Calculated properties

a FrTlCl₃(110) slab in Fm3̄m, #225 (7.8 Å film) was studied in HSE06, where its theoretical band gap equals 3.04 eV.

Within PBEsol, AlGeP in P3m1, #156 is found to have a hole mass (harmonic mean over directions) of 0.159 m_e, a shear modulus (Hill average) of 46.46 GPa, a Young's modulus (Hill average) of 116.8 GPa, an elastic constant C11 of 151.3 GPa and an elastic constant C12 of 49.53 GPa.